Simulation summary

Q: What does HSE06 on r²SCAN geometries give for a Ga atom (bonded to 5 O at 1.89 to 2.02 Å) (the lower in coupling of 2 such) in amorphous Ga2O3 (defect-free, quenched sample 5) (remark: such values missed their lab check; a learned potential made the glass)?
A: The quadrupole coupling C_Q of ⁷¹Ga is -8.3 MHz.

Q: What does r2SCAN give for one impact of a neutral 75 eV Ar atom on uncovered W(110) substrate (incident along the normal, on a line that passes 0.87 Å from W at the top and 0.84 Å from W 2.1 Å below the top, slab at 0 K) (remark: not checked against measurements; a longer run might end differently; one trajectory, not a mean)?
A: The lasting energy change (of the relaxed slab and whatever left it, at rest, over the untouched slab and the free projectile) is 3.50 eV.

Task: estimate the RPBE at r²SCAN's lattice result for the O–O complex (O_i–O_i) in o-hafnium dioxide in Pca21, #29 (charge 0, at a 3-fold site of O, C1 symmetry).
Answer: bond length O-O (the shortest at the defect) 1.471 Å and bond length O-O (the 2nd shortest at the defect) 1.475 Å

Task: estimate the r²SCAN+rVV10 result for a sodium adatom on copper (110) (remark: this method missed its lab check on metal adatoms).
Answer: adsorption energy from the free atom (negative if bound) -2.110 eV